DFT results

* YAlGeO5 (space group Pbam), +3% biaxial strain in the (010) plane: PET-OMat-S (machine-learned potential) volume 11 Å³ per atom